DFT results

r2SCAN+rVV10 gives a Co atom (in C10H10Co2O4; bonded to 4 C, and to 3 Rh of the surface) of reacted dicobalt hexacarbonyl tert-butylacetylene (split into C10H10Co2O4 (on Rh) and 2 × CO (on Rh)) on Rh(111) (clean surface) (surface coverage 1.01 nm⁻²) (remark: other products may be lower) a shortest bond length Co-C of 1.74 Å, a longest bond length Co-C of 2.24 Å, a shortest bond length Co-Rh (to the surface) of 2.48 Å, a longest bond length Co-Rh (to the surface) of 2.71 Å and a height above the adsorbate-free surface's top heavy atom of 2.1 Å.
r2SCAN+rVV10 gives a Co atom (in C5H5Co; bonded to 5 C, and to 3 Ru of the surface) of the adsorbed product of the step Co(C5H5)(CO)* → Co(C5H5)* + CO* (earlier: CoCp(CO)2 dissociates at its bond to CO) on bare Ru(0001) (coverage 0.99 per nm²) (remark: not fully relaxed in its magnetic state; may be in another magnetic state; the product may have lower forms) a shortest bond length Co-C of 2.07 Å, a longest bond length Co-C of 2.08 Å, a shortest bond length Co-Ru (to the surface) of 2.37 Å, a longest bond length Co-Ru (to the surface) of 2.39 Å and a height above the adsorbate-free surface's top heavy atom of 1.7 Å.